Within r2SCAN meta-GGA, ScHf2NbN4 [Cmmm] is found to have a K0 of 277 GPa.
PrAc2RhO7 [Cmcm] was studied in r2SCAN meta-GGA, where its shear modulus G equals 52 GPa and its tensile modulus equals 135 GPa.